{"formula": "Sr2UO5", "sg": "P21/c", "xc": "r2SCAN meta-GGA", "mean atoms-in-molecules (AIM) basin volume for Sr [Å3]": 17.4, "mean atoms-in-molecules (AIM) basin volume for U [Å3]": 14.4, "mean atoms-in-molecules (AIM) basin volume for O [Å3]": 16.2}